According to r2SCAN+rVV10, La2PdAs2 [P63/mmc] (under 1.5 GPa pressure) has a density of states within about 0.2 eV of the Fermi level of 0.184 states/eV per atom.
At the rev-vdW-DF2 level, PbSbF5 [Cc] shows a mean electron mass of 1.33 electron masses.
According to HSE06, SrIn [R-3m] (initially R-3m) has an energy of formation of -0.37 eV per atom.
At the PBEsol level, Be2BO3H [R-3c] (remark: doubtful) shows a mean electron mass of 2.93 electron masses.
According to DD-RSH-CAM, C7H4Br2O [P21/m] (biaxial ε_∥ = +1.5%, (010) plane) has a theoretical smallest direct gap of 4.437 eV.
At the PBEsol level, Sr3Ta2TiO9 [P-3m1] shows a bulk modulus of 188 GPa.
According to PBEsol, MoNi9Bi2 [P4/mmm] has an energy of formation of 0.08 eV per atom.
At the PBEsol level, SrEu4Mg [P4/mmm] shows a density of 5.308 g/cm³, a mean distance to the nearest neighbour of 3.585 Å, a lattice constant a of 3.914 Å, a lattice constant c of 14.70 Å and a mean distance from the Eu site to its 13 nearest neighbours of 3.808 Å.
At the r2SCAN+D3(BJ) level, MgRuIn [Amm2] (-3.6% biaxial strain in the (001) plane) (remark: doubtful: the average over energy may be far from the value at the Fermi level itself, and can even change the other way) shows a density of states within about 0.2 eV of the Fermi level of 0.375 states/eV per atom.
According to r2SCAN, BaZrNi2Sb2 [R3m] has a density of states within about 0.2 eV of the Fermi level of 0.297 states/eV per atom.
According to LDA, CoPd5 [Cmmm] (spins 120° spiral) has a theoretical band gap of 0.00 eV.
According to SCAN, YB12 (yttrium dodecaboride) [Fm-3m] has a density of states within about 0.4 eV of the Fermi level of 0.073 states/eV per atom.
At the sX-LDA level, FeSi-type PtAl ([001] axis strained uniaxially by -2.4%) shows a density of states within about 0.2 eV of the Fermi level of 0.187 states/eV per atom.
At the r2SCAN level, Fe4CoMn3B4 [Amm2] shows a theoretical band gap of 0.00 eV.
According to PBEsol, Pt2Co4Pd [R3m] (constrained to the Fe2Co4Pd lattice) has a theoretical band gap of 0.00 eV.
At the PBEsol level, Pb3Be3S2Se4 [Cm] (ε = +1.5% along [010], all other strain components zero) shows an onset of strong absorption (10 per μm) of 1.866 eV, a reflectance at 589 nm of 33.05 %, a refractive index at 589 nm of 3.584, an extinction coefficient at 589 nm of 0.632, a refractive index at 193 nm of 1.617 and an extinction coefficient at 193 nm of 2.063.
At the HSE06 level, Sc5SiSeS3 [Cm] shows a volume of 18.6 Å³ per atom.
According to HLE17, Cs6TaNbTe8 [P-43m] has a mean electron mass of 1.43 electron masses.
Measurements on HgS (phase not stated) find a density of 8.1 g/cm³. According to r2SCAN, HgS (mercury sulfide) [P3m1] has a lattice constant a of 4.200 Å, a lattice constant c of 68.57 Å, a density of 7.378 g/cm³, a mean distance to the nearest neighbour of 2.571 Å and a shortest distance from Hg to another atom of 2.570 Å.
According to PET-MAD-S 1.6 (machine-learned potential), TlCuCdS2 [P2/c] has a shear modulus (Hill average) of 8.89 GPa, a Young's modulus (Hill average) of 23.94 GPa, a Poisson's ratio (Hill average) of 0.346, a longitudinal speed of sound in a polycrystal of 2.524 km/s, a transverse speed of sound in a polycrystal of 1.225 km/s and an elastic Debye temperature of 140.3 K.
According to r2SCAN, Ag2Co2PtAl5 [C2/m] has a theoretical band gap of 0.00 eV.
At the MACE-MPA-0 (machine-learned potential) level, UIr2Si2 [P4/nmm] (remark: not the ground state) shows an energy of formation of -0.79 eV per atom.
At the PBEsol level, W2CoNiSi2 [R-3m] shows a density of states within about 0.2 eV of the Fermi level of 0.744 states/eV per atom, a shear modulus (Hill average) of 67.14 GPa, a Young's modulus (Hill average) of 182.2 GPa, an elastic constant C11 of 287.9 GPa, an elastic constant C12 of 178.7 GPa and an elastic constant C13 of 171.1 GPa.
According to PBEsol, Ti2ZrCo3 [P4/mmm] has a volume of 13.5 Å³ per atom.
According to r2SCAN, CrMn3Ni2 [Amm2] (biaxial ε_∥ = +2.4%, (001) plane) (remark: doubtful: two programs disagree under PBEsol) has an energy relative to the unstrained cell of 16.43 meV/atom.
At the r2SCAN level, MoMnNi2 [I4/mmm] (remark: doubtful) shows a density of states within about 0.2 eV of the Fermi level of 0.640 states/eV per atom, a mean Fermi velocity of 3.368 10⁵ m/s, a spin polarisation near the Fermi level of -32.29 %, a shear modulus (Hill average) of 94.26 GPa, a Young's modulus (Hill average) of 242.6 GPa and an elastic constant C11 of 232.2 GPa.
At the PET-OMAD-S+D3(BJ) (machine-learned potential) level, RbHg2InTe4 [I222] (remark: doubtful: it relaxed to a cell whose proportions differ from the given one's by over 8%) shows a volume of 33.6 Å³ per atom.
According to r2SCAN+D3(BJ), C16H22O8 [P-1] (at 1 GPa) has a theoretical smallest direct gap of 2.911 eV.
At the HSE06 level, Mn2Co3Au3 [Pmmm] (remark: doubtful: it relaxed to a cell whose proportions differ from the given one's by over 8%) shows an energy of formation of -0.26 eV per atom.
At the MS-PBEl level, Sr4GeS5 [I4/m] (remark: doubtful: it includes the strain energy of another functional's geometry) shows an energy of formation of -1.75 eV per atom.
At the r2SCAN+rVV10 level, W2Ru5Ni [Amm2] (remark: doubtful: the average over energy may be far from the value at the Fermi level itself, and can even change the other way) shows a density of states within about 0.2 eV of the Fermi level of 0.625 states/eV per atom.
According to r2SCAN, Fe3Co3Ni [I4mm] (biaxial ε_∥ = -1.2%, (110) plane) has a density of states within about 0.2 eV of the Fermi level of 0.699 states/eV per atom, a spin polarisation near the Fermi level of -63.48 %, a largest spin moment on one atom of 2.910 μB, an energy relative to the unstrained cell of 1.040 meV/atom and a mean in-plane stress, positive in tension of -1.310 GPa.